First-principles data

Within r²SCAN, fluorite-type AuGa$_2$ is found to have a phonon cutoff energy of 23 meV.